First-principles data

When HfTi3NbN5 (space group R3m) is calculated with DFT (PBEsol), the density of states within about 0.2 eV of the Fermi level is 0.388 states/eV per atom.